Al3GaSbAs3 [R3m] | GGA-PBEsol | energy of formation -0.30 eV/atom
RuNb₈ [I4/mmm, no. 139] | WC (remark: doubtful: it includes the strain energy of another functional's geometry) | energy of formation -0.12 eV/atom
Al₄Si₄TeSe₃ [Pm, no. 6] | r²SCAN+rVV10 | energy of formation -0.50 eV/atom
Sc6IrO12 [R-3] | mBEEF (remark: doubtful: it includes the strain energy of another functional's geometry) | energy of formation -3.17 eV/atom
ZnAs₂F₁₂ [P-1, no. 2], free-standing 2D crystal, 1L | r²SCAN+D3(BJ) | energy of formation -2.32 eV/atom
Ir₂CaO₆ [P-31m, no. 162] | GGA-PBEsol (remark: doubtful) | energy of formation -1.31 eV/atom
ReMo₃TaS₁₀ [Cm, no. 8], free-standing 2D crystal, 1L | PET-MAD-S 1.6+D3(BJ) (machine-learned potential) | energy of formation -0.93 eV/atom
Y2Lu2As2SbBi [P2/m] | GGA-PBEsol | energy of formation -1.23 eV/atom
Ga₃NiIr₂Ti₃ [P-62m, no. 189] | HSE (remark: doubtful: it includes the strain energy of another functional's geometry) | energy of formation -0.88 eV/atom
Au₃RbSe₂ [P-3m1, no. 164] | SG4 | energy of formation -0.34 eV/atom
Ag₂MgI₄ [I-42m, no. 121] | r²SCAN+D3(BJ) (remark: doubtful: it includes the strain energy of another functional's geometry) | energy of formation -0.85 eV/atom
ScRh2Si [I4/mmm] | HSE (remark: doubtful: it includes the strain energy of another functional's geometry) | energy of formation -1.20 eV/atom
Bi₃SnIn₄Au₄ [Pm, no. 6] | GGA-PBEsol | energy of formation -0.14 eV/atom
Bi₂Sb₂S₃Te₃ [Pm, no. 6], free-standing 2D crystal, 1L | r²SCAN+D3(BJ)+SOC | energy of formation -0.16 eV/atom
MoZrSe₄ [Cm, no. 8] | optPBE-vdW (remark: doubtful: it includes the strain energy of another functional's geometry) | energy of formation -0.89 eV/atom
Bi₅As₃Se₁₂ [Pm, no. 6] | LDA (remark: doubtful: it includes the strain energy of another functional's geometry) | energy of formation -0.15 eV/atom
Pd₂RhV₂ [I4/mmm, no. 139] | vdW-DF3-opt1 | energy of formation -0.33 eV/atom
CdPb₄Te₅ [C2/m, no. 12] | GGA-PBEsol (remark: doubtful: it relaxed to a cell whose proportions differ from the given one's by over 8%) | energy of formation -0.35 eV/atom
Sn₄Rh [P4/nbm, no. 125] | HSE (remark: doubtful: it includes the strain energy of another functional's geometry) | energy of formation -0.30 eV/atom
orthorhombic triiron boride [Pnma, no. 62] | r²SCAN | energy of formation -0.16 eV/atom
MnZr₆Si₂ [P-62m, no. 189] | r²SCAN+rVV10 | energy of formation -0.47 eV/atom
HfZr7Si8 [Cm] | MS-PBEl (remark: doubtful: it includes the strain energy of another functional's geometry) | energy of formation -0.89 eV/atom
MoHfGe [Pnma, no. 62] | r²SCAN+SOC (remark: doubtful: it includes the strain energy of another functional's geometry) | energy of formation -0.59 eV/atom
Sr4Ta3NbO14 [Amm2] | r²SCAN | energy of formation -3.33 eV/atom
PdPt₃S₈ [R-3m, no. 166], free-standing 2D crystal, 1L | r²SCAN+D3(BJ) | energy of formation -0.37 eV/atom
Nb4Co6GaGe [P-6m2] | GGA-PBEsol | energy of formation -0.35 eV/atom
Co₂₁Mn₂B₆ [Fm-3m, no. 225] | r²SCAN+rVV10 (remark: doubtful: it includes the strain energy of another functional's geometry) | energy of formation -0.14 eV/atom
NbW2S4Te2 [Cm] | r²SCAN (remark: doubtful: it includes the strain energy of another functional's geometry) | energy of formation -0.74 eV/atom
Sn₅V₃Ge [C2, no. 5] | BLYP (remark: doubtful: it includes the strain energy of another functional's geometry) | energy of formation 0.43 eV/atom
V₂Ti₃C₅ [C2/m, no. 12] | GGA-PBEsol | energy of formation -0.77 eV/atom
Cs₄TeSSe₄ [Cm, no. 8] | MACE-MPA-0 (machine-learned potential) | energy of formation -0.84 eV/atom
Fe13Co2Ir [P4/mmm] | r²SCAN | energy of formation -0.11 eV/atom